1. amorphous In-Ga mixed oxide with a molar In-to-Ga ratio of 3:1, O atom (bonded to 3 In and 1 Ga; to 2 In and 1 Ga without the defect; 3.97 Å from the defect) at interstitial H (charge -1; as H on metal; nearest metals In at 1.8 Å, Ga at 2.1 Å, In at 2.7 Å, In at 2.9 Å and In at 3.3 Å): r2SCAN meta-GGA (remark: such values missed their lab check; a learned potential made the glass; usually not the lowest form at this charge) quadrupole coupling C_Q of ¹⁷O 3.44 MHz, field-gradient asymmetry η 0.60
2. amorphous In-Ga-Zn oxide (In:Ga:Zn = 2:3:1), O atom (bonded to 1 In and 2 Ga at 1.88 to 2.21 Å), defect-free, quenched sample 6: r²SCAN with semicore states (remark: such values missed their lab check; a learned potential made the glass) quadrupole coupling C_Q of ¹⁷O 4.54 MHz
3. amorphous InGaZnO_x (In/Ga/Zn molar ratio 5/1/3), O atom (bonded to 4 In; 2.83 Å from the defect) at interstitial H (charge -1; as a hydroxyl; nearest metals In at 2.5 Å, In at 2.5 Å, Zn at 2.5 Å, In at 2.6 Å and In at 2.7 Å): HSE06 on r²SCAN geometries (remark: such values missed their lab check; a learned potential made the glass; it may ionize in a larger cell; metals trap two of the electrons, and in HSE06 such forms are almost never as stable as charge +1; includes a lasting rearrangement of the glass; the sign means little, as η is near 1) quadrupole coupling C_Q of ¹⁷O 1.22 MHz
4. amorphous Ga-Zn mixed oxide with a molar Ga-to-Zn ratio of 1:2, O atom (bonded to 1 Ga and 2 Zn; 3.08 Å from the defect) at interstitial H (charge -1; as H on metal; nearest metals Ga at 1.6 Å, Zn at 2.9 Å, Zn at 3.1 Å, Ga at 3.2 Å and Zn at 3.4 Å): r2SCAN meta-GGA (remark: such values missed their lab check; a learned potential made the glass; usually not the lowest form at this charge; the sign means little, as η is near 1) quadrupole coupling C_Q of ¹⁷O 4.69 MHz, field-gradient asymmetry η 0.92
5. amorphous In-Ga oxide (In:Ga = 1:1), O atom (bonded to 1 In and 2 Ga; 2.88 Å from the defect) at interstitial H (charge -1; as a hydroxyl; nearest metals In at 2.5 Å, In at 2.5 Å, In at 2.6 Å, In at 2.8 Å and Ga at 3.0 Å): LAK on r²SCAN geometries (remark: such values missed their lab check; a learned potential made the glass; metals trap two of the electrons, and in HSE06 such forms are almost never as stable as charge +1; includes a lasting rearrangement of the glass) quadrupole coupling C_Q of ¹⁷O 4.43 MHz
6. amorphous In-Zn mixed oxide with a molar In-to-Zn ratio of 5:1, O atom (bonded to 3 In and 1 Zn; 3.04 Å from the defect) at interstitial H (charge -1; as H on metal; nearest metals In at 1.7 Å, In at 1.8 Å, In at 2.7 Å, Zn at 3.4 Å and Zn at 3.6 Å): r2SCAN meta-GGA (remark: such values missed their lab check; a learned potential made the glass; usually not the lowest form at this charge) quadrupole coupling C_Q of ¹⁷O -2.42 MHz, field-gradient asymmetry η 0.85
7. Ga2O3 with an amorphous structure, O atom (bonded to 3 Ga; 2.76 Å from the defect) at interstitial H (charge +1; as a hydroxyl; nearest metals Ga at 2.4 Å, Ga at 2.4 Å, Ga at 2.5 Å, Ga at 2.5 Å and Ga at 2.6 Å): r2SCAN meta-GGA (remark: such values missed their lab check; a learned potential made the glass) quadrupole coupling C_Q of ¹⁷O 4.55 MHz, field-gradient asymmetry η 0.48
8. amorphous Ga-Zn oxide (Ga:Zn = 1:1), O atom (bonded to 1 Ga and 2 Zn at 1.78 to 1.96 Å), defect-free, quenched sample 4: LAK on r²SCAN geometries (remark: such values missed their lab check; a learned potential made the glass) quadrupole coupling C_Q of ¹⁷O 4.07 MHz
9. amorphous InGaZnO_x (In/Ga/Zn molar ratio 3/2/1), O atom (bonded to 2 In and 2 Ga; 2.54 Å from the defect) at an O vacancy (charge 0; the missing O was bonded to 2 In and 1 Ga; nearest metals In at 1.5 Å, In at 1.8 Å, Ga at 2.2 Å, In at 3.6 Å and Ga at 3.7 Å): LAK on r²SCAN geometries (remark: such values missed their lab check; a learned potential made the glass; the structure isn't a minimum in HSE06) quadrupole coupling C_Q of ¹⁷O 2.50 MHz
10. amorphous InGaZnO_x (In/Ga/Zn molar ratio 1/3/6), O atom (bonded to 3 Zn; 2.74 Å from the defect) at an O vacancy (charge 0; the missing O was bonded to 4 Zn; nearest metals Zn at 1.6 Å, Zn at 1.8 Å, Zn at 1.8 Å, Zn at 2.9 Å and Zn at 3.1 Å): HSE06 on r²SCAN geometries (remark: such values missed their lab check; a learned potential made the glass) quadrupole coupling C_Q of ¹⁷O 3.16 MHz
11. amorphous InGaZnO_x (In/Ga/Zn molar ratio 5/1/6), O atom (bonded to 1 In, 1 Ga and 1 Zn at 1.83 to 2.09 Å), defect-free quenched configuration #5: r²SCAN with semicore states (remark: such values missed their lab check; a learned potential made the glass) quadrupole coupling C_Q of ¹⁷O 4.70 MHz
12. amorphous InGaZnO_x (In/Ga/Zn molar ratio 1/4/1), O atom (bonded to 1 In, 1 Ga and 2 Zn; to 1 In, 1 Ga and 1 Zn without the defect; 2.27 Å from the defect) at interstitial H (charge -1; as H on metal; nearest metals Ga at 1.7 Å, Ga at 1.8 Å, Ga at 2.6 Å, Zn at 2.7 Å and In at 3.1 Å): r2SCAN meta-GGA (remark: such values missed their lab check; a learned potential made the glass; usually not the lowest form at this charge) quadrupole coupling C_Q of ¹⁷O 3.62 MHz, field-gradient asymmetry η 0.05